CrFe2GaC in P4/mmm by DFT-r2SCAN => product of resistivity and electron mean free path along the least favourable axis 18.2 ×10⁻¹⁶ Ω m², transport spin polarization P_t -8 %
tetragonal ScPt2Zn in I4/mmm, no. 139 by DFT-r2SCAN => product of resistivity and electron mean free path along the least favourable axis 30.5 ×10⁻¹⁶ Ω m²
tetragonal Mg2NiAu in P4/mmm, no. 123 by DFT-r2SCAN => product of resistivity and electron mean free path along the least favourable axis 11.8 ×10⁻¹⁶ Ω m²
Cr8Rh in I4/mmm by DFT-r2SCAN => product of resistivity and electron mean free path along the least favourable axis 23.3 ×10⁻¹⁶ Ω m²
tetragonal BaRh4P2 in P42/mnm, no. 136 by DFT-r2SCAN => product of resistivity and electron mean free path along the least favourable axis 28.6 ×10⁻¹⁶ Ω m²
tetragonal FePd2 in I4/mmm, no. 139 by DFT-r2SCAN => product of resistivity and electron mean free path along the least favourable axis 13.0 ×10⁻¹⁶ Ω m², transport spin polarization P_t 62 %
trigonal Rb3Ag2SnCl9 in P-3m1, no. 164 by r²SCAN+rVV10 => product of resistivity and electron mean free path along the least favourable axis 725 ×10⁻¹⁶ Ω m²
tetragonal SrMgZn3 in P42/mmc, no. 131 by DFT-r2SCAN => product of resistivity and electron mean free path along the least favourable axis 15.4 ×10⁻¹⁶ Ω m²
hexagonal CaMgIn in P-62m, no. 189 by DFT-r2SCAN => product of resistivity and electron mean free path along the least favourable axis 162 ×10⁻¹⁶ Ω m²
orthorhombic Mg3PdSn in Pmma, no. 51 by DFT-r2SCAN => product of resistivity and electron mean free path along the least favourable axis 20.4 ×10⁻¹⁶ Ω m²
rhombohedral YSc2Cu2Ga2 in R-3m, no. 166 by DFT-r2SCAN => product of resistivity and electron mean free path along the least favourable axis 52.6 ×10⁻¹⁶ Ω m²
rhombohedral In2Ta3S6 in R32, no. 155 by DFT-r2SCAN => product of resistivity and electron mean free path along the least favourable axis 646 ×10⁻¹⁶ Ω m²
hexagonal Zr6PdIn2 in P-62m, no. 189 by DFT-r2SCAN => product of resistivity and electron mean free path along the least favourable axis 36.7 ×10⁻¹⁶ Ω m²
monoclinic Sr3NiGa3 in C2/m, no. 12 by DFT-r2SCAN => product of resistivity and electron mean free path along the least favourable axis 73.8 ×10⁻¹⁶ Ω m²
tetragonal ScRhPt6 in P4/mmm, no. 123 by DFT-r2SCAN => product of resistivity and electron mean free path along the least favourable axis 9.27 ×10⁻¹⁶ Ω m², transport spin polarization P_t 7 %
orthorhombic Y3AuC in Pnma, no. 62 by DFT-r2SCAN => product of resistivity and electron mean free path along the least favourable axis 47.3 ×10⁻¹⁶ Ω m²